Compound; Theory; Surface energy [J/m2]
monoclinic LiYO2 (1 0 -1) surface; r2SCAN; 0.82